First-principles data

With HSE06 on r2SCAN geometries, we obtain for a recoiling Se atom in WSe2 (2H polytype, bonded to 3 W, 150-atom cell at 0 K, at r2SCAN+rVV10's lattice, kicked along [-0.18 -0.82 1 0.12], 50° from pointing at a bonded neighbour, on a line that passes 0.8 Å from the W atom 4.1 Å ahead, one trajectory after a recoil of 51.4 eV) (remark: not checked against measurements) an energy stored in the relaxed damage of 6.91 eV. With HSE06 on r2SCAN geometries, we obtain for a recoiling Mo atom in MoS2 (2H polytype, bonded to 6 S, 150-atom cell at 0 K, at r2SCAN+rVV10's lattice, kicked about 3° off [10-10], 65° from pointing at a bonded neighbour, on a line that passes 1.4 Å from the Mo atom 2.8 Å ahead, one trajectory after a recoil of 51.4 eV) (remark: not checked against measurements; run without spin, though a magnetic state lies lower) an energy stored in the relaxed damage of 9.82 eV. Calculations on a struck Si lattice atom in silicon(IV) oxide (SiO$_2$) (low-quartz structure, supercell of 180 atoms at 0 K, struck atom bound to 4 O and launched with 35.7 eV along [0.27 -1 0.73 -0.64], 49° from the vector to a bonded atom, O at forward distance 3.3 Å and lateral offset 1.2 Å, one simulation) with PBEsol on r2SCAN geometries (remark: not checked against measurements) yield an energy stored in the relaxed damage of 5.14 eV. With RPBE on r2SCAN geometries, we obtain for a struck Sb lattice atom in cubic gallium(III) antimonide (GaSb) (F$\bar{4}$3m, No. 216) (PKA bonded to 4 Ga, 144-atom supercell, T = 0 K, recoil about 3° off [111] and 68° from the direction to a bonded neighbor, impact parameter 2.3 Å with the Ga atom 4.5 Å ahead, single trajectory at a PKA energy of 11.9 eV) (remark: not checked against measurements) an energy stored in the relaxed damage of 2.78 eV. Calculations on a struck Hf lattice atom in hafnium(IV) oxide (HfO$_2$) (baddeleyite-type monoclinic phase, a < b < c, β = 99°, 7 O neighbours, 192 atoms at 0 K, PKA launched ≈3° from [010], at 38° to the closest bond vector, impact parameter 1.3 Å to the O atom 1.6 Å along the path) with r2SCAN molecular dynamics (remark: not checked against measurements) yield an energy stored in the relaxed damage (after a recoil of 42.8 eV) of 12.84 eV. Calculations on a struck Te lattice atom in diantimony tritelluride (Sb$_2$Te$_3$) (tetradymite structure, 6 bonded Sb neighbours, 140-atom simulation cell, 0 K, lattice from r2SCAN+rVV10, PKA velocity along [0.09 0.91 -1 -0.23], misaligned 41° from the nearest bond direction, straight-line closest approach 0.9 Å to the Te atom 4.3 Å downstream, single MD trajectory after a 17.2 eV recoil) with HSE06 on r2SCAN geometries (remark: not checked against measurements) yield an energy stored in the relaxed damage of 2.97 eV.